PbBiLaSnO$_6$ (space group R3) was studied in HSE (remark: doubtful: it includes the strain energy of another functional's geometry), where its ΔH$_{mix}$ relative to SnBi$_2$PbO$_6$ (R3) and SnLa$_2$PbO$_6$ (R3) equals 20.82 meV per atom.
Within WC, Pb$_2$BiLa$_3$Sn$_2$O$_{12}$ (space group R3) (remark: doubtful: it includes the strain energy of another functional's geometry) is found to have a ΔH$_{mix}$ relative to SnBi$_2$PbO$_6$ (R3) and SnLa$_2$PbO$_6$ (R3) of -3.444 meV per atom.